Simulation summary

## a-Al$_{2}$O$_{3}$ (7.2 OH/nm²), F atom (bonded to C; one of 6 alike) of intact adsorbed hexafluoroacetylacetone (enol), coverage 0.90 per nm²
PBEsol ΔSCF on r²SCAN+rVV10 geometries results
remark: its lab check passed, but had no case like this; one small patch, and a learned potential made the glass; the surface is metastable, as it has a lower form
F 1s BE (vs. E$_{vac}$ of the adsorbate-free surface, one-point calibration to experiment): 693.56 eV